| formula | space group | case | method | result |
|---|---|---|---|---|
| bixbyite In2O3 | Ia-3 | Ti on In's site next to interstitial O, charge -1, on the In site with 6 O at 2.13 to 2.23 Å, atom: In with 7 O at 2.14 to 2.32 Å, 2.2 Å from the defect | r²SCAN | In Bader charge q (ground state) 1.97 e; change in In Bader charge relative to the perfect crystal 0.04 e |
| Ni₃Si | No. 221 | diffusion of interstitial In | r²SCAN | indium Bader net charge in the minimum-energy state 0.63 e; magnetic moment of the indium atom in the minimum-energy configuration 0.01 μ_B; defect relaxation volume in the ground state 28.8 Å3; shortest In-Ni distance in the lowest-energy state 2.54 Å; shortest In-Si distance in the lowest-energy state 2.71 Å |
| N₃Nb₄ | No. 139 | In substitutional on Nb (InNb), the lowest of the inequivalent sites | r²SCAN | Bader charge on In 1.04 e; magnetic moment on the In atom 0 μ_B; Ω_rel 3.6 Å3; shortest In-N interatomic distance 2.28 Å; shortest In-Nb interatomic distance 2.86 Å |
| Nb2N | P-31m | In on N's site, the lowest of the inequivalent sites | r²SCAN | Bader charge on In -0.99 e; magnetic moment on the In atom 0 μ_B; Ω_rel 24.7 Å3; shortest In-Nb interatomic distance 2.55 Å; shortest In-N interatomic distance 3.17 Å |